Computed values

r2SCAN+rVV10 on rescaled rev-vdW-DF2 geometries gives molybdenum incorporated at one Si lattice site 4.4 Å beneath the Si-terminated (112) surface of MoSi₂ (tetragonal) (remark: the same calculation in rev-vdW-DF2 missed its lab check on pure metals) a substitution energy (Mo taken from solid Mo, Si returned to solid Si) of 2.46 eV.
r2SCAN+rVV10 predicts that wurtzite-type AlN with yttrium substituted on 16.7% of the cation sites ((0001) film, +3% epitaxial strain, one Al₄₀Y₈N₄₈ SQS supercell) (remark: not checked against measurements) has a longitudinal sound speed along c at open circuit of 8.97 km/s.